Computed values

According to DFT-HSE06, monoclinic Pb2HgO2I2 (C2/m, no. 12) has a theoretical direct gap Eg^dir of 2.86 eV.